DFT results

| Compound | Case | Functional | Remark | Result |
|---|---|---|---|---|
| a-In-Zn-O (cation ratio In:Zn = 1:5) | Zn atom (with a share of the trapped electrons; neighbours O at 1.93, 1.99 and 2.00 Å; nearest metal Zn at 2.43 Å; 2.31 Å from the defect) at interstitial H (charge -1; as a hydroxyl; nearest metals Zn at 2.0 Å, Zn at 2.3 Å, Zn at 2.5 Å, Zn at 2.5 Å and Zn at 2.8 Å) | r2SCAN ΔSCF | not checked against measurements; a learned potential made the glass; it may ionize in a larger cell; metals trap two of the electrons, and in HSE06 such forms are almost never as stable as charge +1; without the cell's charged background, about 0.2 eV higher per unit of positive charge | core-level Zn 2p binding-energy shift (relative to its element's mean in the defect-free film) -0.22 eV |
| a-In-Zn-O (cation ratio In:Zn = 2:1) | Zn atom (with a share of the trapped electrons; neighbours O at 1.94, 2.05 and 2.08 Å; nearest metal Zn at 2.41 Å; 1.74 Å from the defect) at an O vacancy with one H 3.7 Å away (charge -1; as H on metal; the missing O was bonded to 1 In and 2 Zn; the metals nearest to the vacant site are Zn at 1.7 Å, In at 1.8 Å, Zn at 1.8 Å, Zn at 3.0 Å and In at 3.4 Å) | LAK ΔSCF on r2SCAN geometries | not checked against measurements; a learned potential made the glass; it may ionize in a larger cell; metals trap two of the electrons, and in HSE06 such forms are almost never as stable as charge +1; without the cell's charged background, about 0.2 eV higher per unit of positive charge | core-level Zn 2p binding-energy shift (relative to its element's mean in the defect-free film) -0.25 eV |
| a-Al2O3/a-InGa3Zn2O8 stack | Zn atom (bonded to 3 O at 1.97 to 2.19 Å and 1 Ga at 2.39 Å; 1.9 Å from the defect's centre; 0.2 Å into the amorphous InGa3Zn2O8 from the interface) at an O vacancy (charge 0; 0.2 Å into the amorphous InGa3Zn2O8 from the interface) in a stack | HSE06 ΔSCF | atoms' shifts narrowly missed their lab check; one small model of the interface | core-level Zn 2p binding-energy shift (relative to the mean line inside the amorphous InGa3Zn2O8 without the defect) 0.32 eV |
| a-Ga-Zn-O (cation ratio Ga:Zn = 1:1) | Zn atom (neighbours O at 1.92, 2.03 and 2.07 Å; H at 1.60 Å; nearest metal Zn at 2.56 Å; 1.6 Å from the defect) at interstitial H (charge -1; as H on metal; nearest metals Zn at 1.6 Å, Zn at 1.8 Å, Ga at 2.9 Å, Zn at 3.2 Å and Zn at 3.3 Å) | r2SCAN ΔSCF | not checked against measurements; a learned potential made the glass; usually not the lowest form at this charge; without the cell's charged background, about 0.2 eV higher per unit of positive charge | core-level Zn 2p binding-energy shift (relative to its element's mean in the defect-free film) 0.02 eV |
| a-Al2O3/a-InGaZn4O7 stack | Zn atom (bonded to 3 O at 1.89 to 1.96 Å; 2.5 Å from the defect's centre; 3.1 Å into the amorphous InGaZn4O7 from the interface) at an O vacancy (charge +2; 2.2 Å into the amorphous InGaZn4O7 from the interface) in a stack | r2SCAN ΔSCF on HSE06 geometries | atoms' shifts narrowly missed their lab check; one small model of the interface | core-level Zn 2p binding-energy shift (relative to the mean line inside the amorphous InGaZn4O7 without the defect) 1.75 eV |
| a-In–Ga–Zn–O with cation ratio In:Ga:Zn = 1:4:1 | Zn atom (with a share of the trapped electrons; neighbours O at 1.89, 1.96 and 2.49 Å; nearest metal Ga at 2.40 Å; 1.46 Å from the defect) at an O vacancy (charge 0; the missing O was bonded to 1 Ga and 2 Zn; nearest metals Zn at 1.5 Å, Ga at 1.7 Å, Zn at 1.9 Å, Ga at 3.2 Å and In at 3.6 Å) | r2SCAN ΔSCF | not checked against measurements; a learned potential made the glass; includes a lasting rearrangement of the glass | core-level Zn 2p binding-energy shift (relative to its element's mean in the defect-free film) 0.50 eV |
| amorphous In-Zn oxide (In:Zn = 1:2) | metal with a share of the trapped electrons at an O vacancy (charge 0) | r2SCAN ΔSCF | not checked against measurements; a learned potential made the glass; some sites may ionize in a larger cell; some sites aren't minima in HSE06; some sites include a lasting rearrangement of the glass | core-level Zn 2p binding-energy shift (relative to its element's mean in the defect-free film, mean over the 19 sites where it's bonded to 3 O) 0.07 eV |
| amorphous Ga-Zn oxide (Ga:Zn = 1:2) | Zn atom (with a share of the trapped electrons; neighbours O at 1.86 and 2.18 Å; nearest metal Ga at 2.42 Å; 2.61 Å from the defect) at interstitial H (charge -1; as a hydroxyl; nearest metals Ga at 2.5 Å, Zn at 2.6 Å, Zn at 2.7 Å, Zn at 2.8 Å and Ga at 2.8 Å) | HSE06 ΔSCF on r2SCAN geometries | not checked against measurements; a learned potential made the glass; metals trap two of the electrons, and in HSE06 such forms are almost never as stable as charge +1; without the cell's charged background, about 0.2 eV higher per unit of positive charge | core-level Zn 2p binding-energy shift (relative to its element's mean in the defect-free film) 0.52 eV |